Calculated properties

| formula | symmetry | functional | result |
|---|---|---|---|
| K2Mg[B6O7(OH)6]2·4H2O | P-1 | r2SCAN | energy above the convex hull 0.0 meV atom⁻¹; energy of cohesion 5.14 eV/atom; ρ 2.05 g/cm3 |
| chalcopyrite SnBeAs₂ | - | r2SCAN | mean atoms-in-molecules (AIM) charge on Be 1.57 e; mean atoms-in-molecules (AIM) charge on Sn 0.80 e; mean atoms-in-molecules (AIM) charge on As -1.19 e |